Within r2SCAN+rVV10, CsCl-type TiBe is found to have a heat of formation of -0.16 eV/atom.